- B₂HgO₆Sr₂ in R-3m, (0001) biaxial strain, ε = -2%: PET-OMAD-S+D3(BJ) (machine-learned potential) strain energy 8.542 meV atom⁻¹, avg. in-plane stress (+ = tension) -5.626 GPa